crystal & system & method & remark & result \\
\hline
substrate-free Hf$_{0.5}$Zr$_{0.5}$O$_2$ film 6 cation layers thick, cut parallel to the (001) plane of the non-polar Pbcn crystal & Miller indices referred to a 5.0 × 5.7 × 5.2 Å cell, alternating Hf and Zr planes, 2 H$_2$O adsorbed per 28 Å² cell on each surface & r2SCAN+rVV10 & not checked against measurements; sensitive to the arrangement of H & unsigned vacuum potential jump ΔV$_{vac}$ between opposite faces 0.01 eV; ionization energy shift with respect to the bare film (referenced to the bulk band edge, average of both faces) -0.48 eV \\
isolated slab with 5 metal-atom layers built from bulk P21/c HfO$_2$ in the (111) orientation & O → NH substitution, 4 per 49 Å² on each side & LDA on r2SCAN+rVV10 geometries & not checked against measurements; sensitive to the arrangement of H & unsigned vacuum potential jump ΔV$_{vac}$ between opposite faces 0.00 eV \\
freestanding (100)-oriented film of θ-phase Al$_2$O$_3$ (C2/m, 6 cation layers thick) & orientation referred to a 11.8 Å × 2.9 Å × 5.6 Å cell, 2×1 periodic cell, after adsorption of 1 H$_2$O per 33 Å² on each face & LDA on r2SCAN+rVV10 geometries & not checked against measurements; sensitive to the arrangement of H & unsigned vacuum potential jump ΔV$_{vac}$ between opposite faces 0.01 eV \\
a free-standing (100) film of 8 cation layers cut from anatase (I41/amd) TiO2 & 2×1 cell, with 2 H2O taken up on each face per 72 Å² cell & PBEsol on r2SCAN+rVV10 geometries & not checked against measurements; sensitive to the arrangement of H & unsigned vacuum potential jump ΔV$_{vac}$ between opposite faces 0.01 eV \\
isolated slab with 5 metal-atom layers built from bulk P21/c ZrO$_2$ in the (111) orientation & 49 Å² surface cell, 4 HF added to each of the top and bottom faces & LDA on r2SCAN+rVV10 geometries & not checked against measurements; sensitive to the arrangement of H & unsigned vacuum potential jump ΔV$_{vac}$ between opposite faces 0.00 eV \\
a free-standing (0001) film of 4 cation layers cut from hexagonal (P-3m1) La2O3 & indexed on a 3.9 × 3.9 × 6.1 Å cell, 2×2 cell, with 7 H2O taken up on each face per 53 Å² cell & PBEsol on r2SCAN+rVV10 geometries & not checked against measurements; the film left that phase as it relaxed, and what it became depends on the search; the phase may yet survive in DFT; some molecules are loosely bound and turn easily; sensitive to the arrangement of H & unsigned vacuum potential jump ΔV$_{vac}$ between opposite faces 0.00 eV \\
β-Ga$_2$O$_3$(-201) slab in vacuum (6 cation layers, bulk space group C2/m) & indexed on a 12.2 × 3.0 × 5.8 Å cell, 2×1 cell, with 2 × (O replaced by NH) on each face per 45 Å² cell & r2SCAN on r2SCAN+rVV10 geometries & not checked against measurements; sensitive to the arrangement of H & unsigned vacuum potential jump ΔV$_{vac}$ between opposite faces 0.01 eV \\
free-standing (100) film of 6 cation layers cut from body-centred tetragonal (P42/mnm) GaN & orientation referred to a 5.5 Å × 5.5 Å × 3.2 Å cell, 2×1 periodic cell, after adsorption of 2 HF per 35 Å² on each face & PBEsol on r2SCAN+rVV10 geometries & not checked against measurements; sensitive to the arrangement of H & unsigned vacuum potential jump ΔV$_{vac}$ between opposite faces 0.00 eV \\
a free-standing (100) film of 6 cation layers cut from rutile (P42/mnm) SnO2 & 2×1 cell, with 2 NH3 taken up on each face per 30 Å² cell & PBEsol on r2SCAN+rVV10 geometries & not checked against measurements; sensitive to the arrangement of H & unsigned vacuum potential jump ΔV$_{vac}$ between opposite faces 0.00 eV \\